Computed values

Crystal & Space group & System & Functional & Remark & Result \\
\hline
gaseous SnHMe2 & - & name: hydridodimethyltin & binary-encounter-Bethe (BEB) theory on G0W0 levels//ωB97X-D3(BJ) & this method missed its lab check & peak total electron-impact ionisation cross-section 11.6 Å² \\
HfZrO4 & Pc & Al on Zr's site next to Si on Hf's site, polar orthorhombic phase, Hf and Zr in alternate (001) planes, charge 0, spin 1/2, about C1 symmetry, nucleus: O with 1 Si at 1.79 Å, 1 Zr at 2.50 Å and 1 Hf at 2.74 Å, with the most spin & HSE06 & a lower, rearranged state exists & p-projected spin magnetization within the atom's PAW sphere 0.610 electrons \\
initially bare Ag(111), after adsorbing 1.2 Br per nm² & - & removal of one surface atom as Ag(g), 0.86 nm² cell & r2SCAN+rVV10 & not checked against measurements; an upper bound & energy required for removal at the least strongly held site found, any ligands being taken from the surface 3.59 eV \\
amorphous InGaZnO_x (In/Ga/Zn molar ratio 1/1/4) & - & O atom (neighbours Zn at 1.93 Å (which has 4 O), Zn at 2.04 Å (5 O), Zn at 2.05 Å (5 O), Zn at 2.14 Å (5 O); 2.7 Å from the defect) at interstitial H (charge -1; as H on metal; nearest metals Zn at 1.6 Å, Zn at 1.8 Å, Zn at 2.7 Å, Zn at 3.0 Å and Ga at 3.1 Å) & LAK ΔSCF on r2SCAN geometries & not checked against measurements; a learned potential made the glass; usually not the lowest form at this charge; without the cell's charged background, about 0.2 eV higher per unit of positive charge & O 1s core-level binding energy shift relative to the O average in the defect-free film -1.23 eV \\
the reaction SiHCl3* → SiHCl2* + Cl* on Co/Si-terminated CoSi(100) precovered with 4.3 PF3 per nm² & - & 1.17 nm² cell & rev-vdW-DF2 & not checked against measurements; an adsorbed state may be short-lived & energy change of the surface reaction, each species adsorbed on its own -0.45 eV \\
fully OH-capped 4H-SiC(0001) surface, one OH per topmost Si & - & ordered monolayer of the silanetriol C11H26O3Si (O-H* + R-Si(OH)3 → O-Si(OH)2R* + H2O, R = undecyl) & rev-vdW-DF2 & this kind of calculation missed its lab check; on the hexagonally stacked one of this polytype's two terraces; the silanes aren't cross-linked & grafting density σ with minimum energy per molecule (σ = 3.49, 4.07 or 4.88) 3.49 molecules/nm² \\
NH2 adsorbed on Ru(10-15) precovered with 1.2 chd per nm² & - & 1.69 nm² cell, chd: 1,3-cyclohexadiene & optB88-vdW//rev-vdW-DF2 & the same calculation in rev-vdW-DF2 missed its lab check on clean surfaces; the clean surface's cell may differ in width & change in adsorption energy relative to the clean surface (positive = weaker binding) 0.16 eV \\
the aqueous cleavage of the Si-Si bond of SiF3-Si(SiH3)2GeH3 (a cluster model of SiGe) by water & - & 3 further explicit waters, in pure water, associative path & B3LYP-D4/C-PCM & this method missed its lab check & Gibbs energy change at 25 °C on going from the structure at the foot of the ωB97M-V barrier to the one at its top 95.3 kJ mol⁻¹ \\